DFT results

Formula  Symmetry  Case  Method  Calculated electronic band gap [eV]
VRu4Ge3  I4/mmm  -  HSE06 hybrid DFT  0.00
TiWCr2N2(110) slab  P4mm  4.1 Å thick film  DFT (PBEsol)  0.00
La3ZnIn2(110) slab  P4/mmm  5.3 Å thick film  HSE03+SOC  0.00
BaCu2Sb2Se6  P-1  (010) surface, 20.4 Å film  r2SCAN meta-GGA  0.64
Y2Ni2Te(11-20) slab  P-6m2  8.0 Å thick film  HSE06 hybrid DFT  0.00
MgZrNi2Bi2(110) slab  I-42d  6.6 Å thick film  r²SCAN+rVV10  0.00
CaMnFeGe2(100) slab  I-4m2  5.8 Å thick film  r2SCAN meta-GGA  0.00
ScCoBN(100) slab  P4/nmm  4.9 Å thick film  HSE06 hybrid DFT  0.00